* spinel ZnCo2O4, (100) face, NM calculation: r²SCAN E_surf 3.2 J/m^2
* tetragonal Cl1 N1 Th1 in P4/nmm, (001) face: r²SCAN+rVV10 E_vac − E_VBM (semilocal DFT) 6.04 eV, depth of the conduction band minimum below the vacuum level in semilocal DFT 3.30 eV
* rhombohedral CaUO4, neutral Vac_O defect: r²SCAN energy to create a vacancy of the most electronegative constituent 2.76 eV, M_tot(with vacancy) − M_tot(pristine) 2 Bohr magnetons
* 4-micrometre-thick layer of 4H Al3GaN4 containing 2 × 10¹⁵ dopant atoms per cubic centimetre: PBE electron-phonon scattering with PBE bands corrected to HSE06, in an energy-diffusion equation electron drift velocity at the onset of breakdown 0.666 10⁷ cm/s